Calculated properties

With PBEsol, we obtain for BN: monolayer hexagonal BN with 2 B and 2 O added, and 1 N removed, structure ff402d an energy relative to the starting structure of 0.12 eV.
Calculations on Si: silicon with 1 B added and 2 Si removed, structure 50a811 with PBEsol yield an energy relative to the starting structure of -2.80 eV.
Calculations on MoS2: monolayer MoS2 with 1 Mo and 3 Si added, structure 6b93c5 with PBEsol yield an energy relative to the starting structure of -1.38 eV.
Calculations on Ge: germanium with 1 F and 1 Ge added, in charge state +1, structure 341dff with r²SCAN yield an energy relative to the starting structure of -1.65 eV.
With r²SCAN, we obtain for SiO2: α-quartz with 1 C and 3 N added, and 2 O removed, structure 58d383 an energy relative to the starting structure of -5.10 eV.
With PBEsol, we obtain for Ru: the Ru(0001) surface with 4 N added, structure 5a4850 an energy relative to the starting structure of -2.79 eV.
Calculations on Al2O3: α-Al2O3 with 1 Hf added, and 1 Al and 2 O removed, in charge state +1, structure 2afea4 with PBEsol yield an energy relative to the starting structure of -0.33 eV.
Calculations on SiC: 4H-SiC with 1 B, 2 C and 1 O added, and 1 Si removed, in charge state −1, structure a1e57e with PBEsol yield an energy relative to the starting structure of -2.24 eV.